First-principles data

MgLa2 [P4/mmm], (110) surface, 7.9 Å film / HSEsol / work function 3.11 eV
Y2Sc3 [I4/mmm], (110) surface, 7.1 Å film / hybrid DFT (HSE06) / work function 2.74 eV
BaRh2Sn [P63/mmc], (10-10) surface, 11.8 Å film / DFT (PBEsol) / work function 3.23 eV
PtSnNb$_{2}$S$_{8}$ [Pm, monoclinic], free-standing 2D crystal, 1 ML / DFT (LDA) / work function 6.03 eV